BiSr2SbO6 (space group R-3); DFT-PBEsol (remark: doubtful: the cell and its end members may not have kept one structure); mixing energy relative to SrBiO3 and SrSbO3 in the R-3 structure: -121.2 meV atom⁻¹